DFT results

adsorbate-free Mo (110) facet, Cl atom (bonded to 3 Mo of the surface; one of 3 alike) of the adsorbed product of the step MoCl3* → MoCl2* + Cl* (earlier: MoCl5 dissociates at its bond to Cl, then the fragment gives Cl to the face), coverage 0.89 × 10¹⁴ cm⁻² by r²SCAN+rVV10 (remark: the product may have lower forms) → shortest adsorbate–surface Cl–Mo distance 2.50 Å, largest Cl(adsorbate)–Mo(surface) bond distance 2.58 Å, Δz above the uppermost heavy atom of the adsorbate-free surface 1.9 Å